Calculated properties

HSEsol predicts that Cu2Hg3Ga2S2Cl6 (space group C2/c) has a volume of 27.5 Å3/atom.
r2SCAN+rVV10 gives orthorhombic KGaO2 (space group Ima2) a magnetization M of 0.00 Bohr magnetons per atom.
G0W0 from r2SCAN predicts that CaNbN2 (space group R-3m) has a G0W0 quasiparticle lifetime of electrons 2 eV above the Fermi level of 2.2 fs, a G0W0 electron inelastic mean free path at 2 eV of 0.6 nm, a G0W0 electron inelastic mean free path at 5 eV of 0.8 nm, an inelastic lifetime τ of 2 eV holes in the G0W0 approximation of 14.6 fs and an inelastic mean free path (IMFP) of 2 eV holes from G₀W₀ of 4.5 nm.
r2SCAN+rVV10 predicts that orthorhombic MoO3 (space group Amm2) has a magnetization M of 0.00 Bohr magnetons per atom.
HSE06 gives triclinic Cs4Fe3AuAl3H18 (space group P-1) a computed minimum direct band gap of 3.22 eV and a computed band gap in the presence of spin-orbit coupling of 3.12 eV.
Meep, on r2SCAN+U with the gap of HSE06 predicts that VO2(M) has a 193 nm extinction ratio as a wire-grid polarizer of 26.6 dB and a wire-grid polarizer transmittance at 193 nm of 28 %.
r2SCAN predicts that orthorhombic LaMg2NbN4 (space group Pmn21) has a magnetization M of 0.00 Bohr magnetons per atom.
Meep, on r2SCAN with the gap of HSE06 gives monoclinic Y2Ti2O7 (space group P21) a 193 nm extinction ratio as a wire-grid polarizer of 39.0 dB and a wire-grid polarizer transmittance at 193 nm of 25 %.
r2SCAN+rVV10 gives orthorhombic KNaAl2Sb8 (space group Pmn21) an E_f of -0.26 eV atom⁻¹.
r2SCAN gives rhombohedral Ti2SiC3 (space group R3m) an E_f of -0.54 eV atom⁻¹.
r2SCAN+U predicts that MgCrP2O7 (space group P-1) has an average sound velocity v_m of 4.61 km s⁻¹, a fastest elastic wave speed in any crystal direction of 9.38 km s⁻¹, a minimum sound velocity over all directions of 3.12 km s⁻¹, an acoustic impedance Z (polycrystal) of 26.2 MRayl and a Cahill–Watson–Pohl κ_L,min at T = 300 K of 1.39 W m-1 K-1.
r2SCAN gives monoclinic SnO2 (space group C2/m) a magnetization M of 0.00 Bohr magnetons per atom.
r2SCAN+rVV10 predicts that rhombohedral SnBiSb2 (space group R-3m) has a shear modulus μ of 25 GPa and a Young's modulus (Y) of 66 GPa.
r2SCAN+rVV10 predicts that rhombohedral TmCuZnS3 (space group R3m) (remark: 4f levels left out) has a computed bandgap energy of 1.64 eV.
r2SCAN+D4 predicts that monoclinic C7H10BN3 (space group Cc) has a volume of 9.7 Å3/atom.
r2SCAN predicts that orthorhombic B2O3 (space group Aea2) (temperature: 300) has a maximum directional lattice thermal conductivity at 300 K from the Boltzmann transport equation with r2SCAN of 63.67 W m-1 K-1, a Tr(κ_L)/3 of the isotopically pure material at 300 K (BTE, r2SCAN functional) of 61.46 W m-1 K-1, a 4ph scattering rate Γ_4ph normalised by the total rate for heat-carrying modes at 300 K (BTE with r2SCAN force constants) of 11.0 %, a thermal-conductivity-weighted median phonon mean free path at 300 K from r2SCAN BTE calculations of 150.1 nm, an aa component of the lattice thermal conductivity tensor at 300 K (BTE with r2SCAN force constants) of 55.00 W m-1 K-1 and a phonon thermal conductivity along b at 300 K from r²SCAN Boltzmann transport calculations of 62.83 W m-1 K-1. Experiment gives B2O3 (amorphous) a thermal conductivity of 0.58 W/(m K) (300 K).